Computed values

When ZrTa3C4 [P21/m] is calculated with DFT-PBE, the near-Fermi-level density of states (DOS, window half-width ≈ 0.4 eV) is 0.297 states/eV per atom, the arithmetic mean of the Voigt and Reuss shear moduli is 202.2 GPa and the Hill-averaged Young's modulus is 494.4 GPa.